First-principles data

At the r²SCAN+rVV10 level, the Ti-Co-Pt compound TiCo₄Pt in F-43m (under biaxial strain of -1.5% in the (111) plane) (remark: doubtful) shows a volume of 12.0 Å³/atom.

According to PBEsol, Cd₄HgO₅ (cadmium mercury oxide) in I4/m has a volume of 13.3 Å³/atom.

At the PBEsol level, Ba₄NiBiO₈ (barium nickel bismuth oxide) in Cmmm (uniaxial strain ε = +4.5% along [001]) shows a volume of 16.0 Å³/atom.

According to PET-OMat-S (machine-learned potential), the Ba-Pd-Zn compound BaPd₂Zn₅ in Immm has a volume of 20.4 Å³/atom.